Simulation summary

formula & space group & system & method & remark & result & experiment \\
\hline
orthorhombic V2WMoS8 & #25 & +1.6% biaxial strain in the (010) plane & PBE+D3(BJ) & - & first-shell V bond distance (max.) 2.376 angstrom & - \\
orthorhombic Ta3Nb3Sn2 & #25 & -1% uniaxial strain along [100] & GGA-PBEsol & - & DOS near EF (about ±0.2 eV) 1.116 states/eV per atom; E(ε) − E(0) 1.326 meV/atom; σ (uniaxial, tension positive) -2.706 GPa & - \\
ZnO & P4/mmm & +2.4% biaxial strain in the (001) plane & HSE06 & doubtful: the step to a band edge, which was taken from another method's bands, may not hold here & calculated band gap 1.05 eV & unstrained ZnO (P63mc): band gap = 3.35 eV (300 K) \\
trigonal Mn4In3Al2O14 & #150 & - & PBE+U & - & cell volume per atom 11.8 Å3/atom & - \\
tetragonal Ca3AlN3 & #123 & - & optB88-vdW & doubtful: it includes the strain energy of another functional's geometry & formation enthalpy -1.07 eV/atom & - \\
rhombohedral Al6PAs4Sb & #146 & - & GGA-PBE & - & cell volume per atom 24.0 Å3/atom & - \\
MgAgAs-type TiPtGe & - & +0.5% biaxial strain in the (111) plane & PET-MAD-S 1.6 (machine-learned potential) & - & E(ε) − E(0) 0.849 meV/atom; average in-plane stress (σxx + σyy)/2 (tensile > 0) 1.488 GPa & - \\
trigonal Hf3ZrNb2N6 & #164 & - & MACE-MPA-0 (machine-learned potential) & - & bulk modulus B 276 GPa & - \\
monoclinic Nb2TiVO8 & #8 & +1.5% uniaxial strain along [001], other dimensions held & LDA & - & DOS near EF (about ±0.4 eV) 0.444 states/eV per atom; degree of spin polarisation around EF 47.17 %; largest on-site spin moment 1.250 μ_B; E(ε) − E(0) 2.360 meV/atom; σ (uniaxial, tension positive) 4.011 GPa & - \\
monoclinic Cu3Al4 & #12 & on the lattice of Ni3Al4 & r²SCAN & - & DOS near EF (about ±0.2 eV) 0.323 states/eV per atom & - \\
monoclinic Pd2Ni2SiGe3 & #6 & - & LAK & doubtful: it includes the strain energy of another functional's geometry & formation enthalpy -0.21 eV/atom & - \\
RuFeTe2Se2 & P2/m & +1.5% biaxial strain in the (100) plane, other dimensions held & GGA-PBE & doubtful & lowest zone-center optical phonon frequency (negative if imaginary) 106.8 cm^-1 & - \\